DFT results

Within r²SCAN ΔSCF on HSE06 geometries, an N atom (bonded to 3 Si at 1.70 to 1.86 Å; 1.9 Å from the defect's centre; 3.6 Å into the amorphous Si3N4 from the interface at the N face (000-1) of Al0.25Ga0.75N) at a Si dangling bond (backed by three N) (charge -1; 5.2 Å into the amorphous Si3N4 from the interface at the N face (000-1) of Al0.25Ga0.75N) in a stack of Si3N4 on the polar planes of Al0.25Ga0.75N (remark: atoms' shifts narrowly missed their lab check; one small model of the interface; includes this model's interface dipole) is found to have a N 1s core-level shift (CLS) from the mean binding energy inside the Al0.25Ga0.75N in the absence of the defect of -1.27 eV.
Within r²SCAN ΔSCF on r²SCAN+rVV10 geometries, an N atom (in C8H25HfN4; bonded to 2 C and Hf, and to In of the surface) of reacted Hf(NMe2)4 (turned into C8H25HfN4 (with H from the slab, on In and O)) on bixbyite (Ia-3) In2O3 with a hydroxylated (111) face carrying bridging OH at an areal density of 3.4 nm⁻² (coverage 0.56 per nm²) (remark: not checked against measurements; other products may be lower) is found to have a N 1s XPS peak shift in binding energy, with N bonded to 2 C and one Hf in vapor-phase Hf(NMe2)4 set to zero of -0.87 eV, a nitrogen 1s chemical shift (initial-state part, relative to nitrogen bonded to 2 C and Hf in TDMAH vapour) of 0.36 eV and a N 1s BE shift, final-state part (ref. N bonded to 2 C and Hf in TDMAH gas) of -1.23 eV.
An N atom (bonded to 2 H and C, and to Zn of the surface; donating an H bond to F) of intact adsorbed aniline on fluorinated ZnO(10-10) (wurtzite) with F at 11.9 per nm² (coverage 0.75 per nm²) was studied in HSE06 ΔSCF on r²SCAN+rVV10 geometries (remark: not checked against measurements; the surface is metastable, as it has a lower form; a bond of the surface opens), where its N 1s binding energy shift relative to N bonded to 2 H and C in gas-phase aniline equals 1.99 eV.
An N atom (bonded to C and W, and to Ru of the surface) of intact adsorbed W(NtBu)2(NMe2)2 on bare Ru(0001) (coverage 0.63 per nm²) was studied in RPBE ΔSCF on r²SCAN+rVV10 geometries (remark: not checked against measurements; partly dissociated, with a bond stretched by over 18%; at best metastable, as a reacted form is lower), where its core-level N 1s binding-energy shift (relative to N bonded to C and W in gaseous W(NtBu)2(NMe2)2, after adding the adsorbate-free surface's work function) equals 0.03 eV.
An N atom (bonded to 2 Al at 1.89 to 1.90 Å and 2 Ga at 1.96 to 1.97 Å; 3.2 Å from the defect's centre; 4.1 Å into the Al0.25Ga0.75N from the interface at the Ga face (0001) of Al0.25Ga0.75N) at an N vacancy (charge 0; spin moment 1 μB; 4.0 Å into the Al0.25Ga0.75N from the interface at the Ga face (0001) of Al0.25Ga0.75N) in a stack of Al2O3 on Al0.25Ga0.75N(0001) was studied in PBEsol ΔSCF on HSE06 geometries (remark: atoms' shifts narrowly missed their lab check; one small model of the interface; the glass has partly ordered; the mean of any spin-split line), where its N 1s core-level shift (CLS) referenced to the same atom in the defect-free cell equals -0.20 eV.
An N atom (in C8H21HfN2; bonded to 2 C and Hf; one of 2 alike) of the adsorbed product of the step O-Hf(NEt2)3* → O-HfH(NEt2)2* + EtN=CHMe (earlier: Hf(NEt2)4 binds at O-H and loses NEt2 as HNEt2) on OH-terminated α-cristobalite SiO2(101) bearing 4.9 single Si–OH groups per square nanometer (coverage 0.61 per nm²) was studied in r²SCAN ΔSCF on r²SCAN+rVV10 geometries (remark: not checked against measurements; the product may have lower forms), where its N 1s XPS chemical shift relative to N bonded to 2 C and Hf in gaseous TDEAH, Hf(NEt2)4 equals 0.10 eV and its initial-state part of the N 1s shift (relative to N bonded to 2 C and Hf in gaseous Hf(NEt2)4) equals 0.57 eV.
N_O-Ti_Hf in ordered Hf0.5Zr0.5O2 in Pc (polar orthorhombic phase, Hf and Zr in alternate (001) planes, charge +1, on the O site with 2 Hf at 2.04 to 2.14 Å and 1 Zr at 2.17 Å, atom: N with 1 O at 1.51 Å, 1 Ti at 2.09 Å, 1 Hf at 2.18 Å and 1 Zr at 2.32 Å, part of the defect) was studied in PBEsol ΔSCF on r²SCAN geometries (remark: such values missed their lab check), where its N 1s core-level binding energy shift relative to substitutional N on the O site in charge state -1 equals 2.61 eV.
Within PBEsol ΔSCF on r²SCAN geometries, Zr_Al-H_i in wurtzite AlN (charge 0, atom: N with 4 Al at 1.91 to 1.95 Å and 1 Zr at 2.92 Å, 2.9 Å from the defect) (remark: such values missed their lab check) is found to have a N 1s XPS chemical shift relative to the defect-free host of 0.33 eV.
Within PBEsol ΔSCF on HSE06 geometries, an N atom (bonded to 4 Ga at 1.90 to 1.95 Å; 3.2 Å from the defect's centre; 1.7 Å into the GaN from the interface at the Ga face (0001) of GaN) at an N vacancy with added O (charge +1; 1.5 Å into the GaN from the interface at the Ga face (0001) of GaN) in a stack of Al2O3 on GaN(0001) (remark: atoms' shifts narrowly missed their lab check; one small model of the interface; the glass has partly ordered) is found to have a N 1s core-level shift (CLS) from the mean binding energy inside the GaN in the absence of the defect of 0.40 eV, an initial-state term of the N 1s XPS chemical shift, measured from the mean peak position within the GaN layer of the defect-free model of 0.26 eV and a screening contribution to the N 1s core-level shift, referenced to the average inside the GaN without the defect of 0.14 eV.
An N atom (in C8H25HfN4; bonded to 2 C and Hf; one of 3 alike) of reacted Hf(NMe2)4 (split into C6H18HfN3 (on O) and C2H7N (with H from the slab, with no bond to the surface)) on GaN(10-10) with coadsorbed OH and H, one on each first-layer Ga and N atom, respectively (coverage 1.01 per nm²) was studied in PBEsol ΔSCF on r²SCAN+rVV10 geometries (remark: not checked against measurements; other products may be lower), where its N 1s XPS peak shift in binding energy, with N bonded to 2 C and one Hf in vapor-phase Hf(NMe2)4 set to zero equals -1.42 eV.
An N atom (bonded to 2 C and Si) of intact adsorbed SiH3(NiPr2) on clean monoclinic ZrO2(-111) slab (coverage 0.75 per nm²) was studied in PBEsol ΔSCF on r²SCAN+rVV10 geometries (remark: not checked against measurements), where its N 1s binding energy shift relative to N bonded to 2 C and Si in gas-phase SiH3(NiPr2) equals -0.72 eV.
Within PBEsol ΔSCF on r²SCAN+rVV10 geometries, an N atom (in C6H4N3; bonded to 2 N, and to Hf of the surface) of reacted benzotriazole (split into C6H4N3 (on Hf) and H (on O)) on bare monoclinic HfO2(-111) (coverage 0.76 per nm²) (remark: not checked against measurements; other products may be lower) is found to have a core-level N 1s binding-energy shift (relative to N bonded to 2 N in gaseous benzotriazole) of -0.90 eV.